Q: What does RPBE//r2SCAN+rVV10 give for the etch step *In + *OH + HCl(g) → *In-Cl + H2O(g) (HCl turning OH into H2O, with its Cl going to In; once the site has reacted with 1 HCl) on a-InGaZnO4 surface, no adsorbates (1.16 nm² supercell) (remark: not checked against measurements; one patch of a glass that a learned potential made; the reference surface relaxed to a lower form)?
A: The activation barrier (from the adsorbed state) is 0.34 eV and the transition-state energy (relative to the separated reactants) is 0.18 eV.

Task: estimate the rev-vdW-DF2 result for a pseudomorphic Co film on Fe(110) (remark: the same calculation in r2SCAN+rVV10 missed its lab check on wetting).
Answer: energy per atom to add monolayer 1 from the unstrained bulk metal (negative if it wets) -0.08 eV, change in surface energy from the first monolayer, against the bulk metal -0.23 J/m², binding energy per atom of the first monolayer against free atoms (positive if bound) 5.25 eV and energy per atom to bury the first monolayer under the substrate's top layer 0.07 eV